{"compound": "hydroxylated monoclinic ZrO2(-111), with 4.5 bridging OH per nm²", "system": "reaction O-H* + RuCpEt(CO)2 → O-RuEt(CO)2* + CpH (RuCpEt(CO)2 = dicarbonyl(cyclopentadienyl)(ethyl)ruthenium), 1.33 nm² cell", "method": "optB88-vdW//r2SCAN+rVV10", "remark": "not checked against measurements", "ΔE_rxn (separated reactants → adsorbed products) [eV]": 0.04, "ΔE_rxn (separated reactants → separated products) [eV]": 0.96, "E(separated products) − E(separated reactants), with the surface annealed [eV]": 0.41, "byproduct desorption energy, E_des [eV]": 0.92}